Simulation summary

Calculations on a surface Al atom (bonded to F and 3 N; 1.8 Å below the adsorbate-free surface's top heavy atom) beside reacted ZnEt2 (split into C2H5Zn (on F) and C2H5 (on Al)) on AlN(0001), with three F for every four top Al atoms (coverage 1.00 per nm²) with r2SCAN+rVV10 (remark: the slab has an unscreened polarization field; other products may be lower) yield an internuclear distance of the aluminum-fluorine bond of 1.72 Å, a shortest Al–N bond length of 1.88 Å and an Al-N bond length (max) of 1.90 Å.